DFT results

compound, space group, theory, electron occupation of the 2p subshell per carbon atom, band center ε_2p − EF of occupied C states [eV]
SrC6, P63/mmc, r2SCAN meta-GGA, 3.0, -7.85